DFT results

[AM05] Ba2SrBr6 (P-62m): harmonic mean of the directional hole effective masses = 0.990 m₀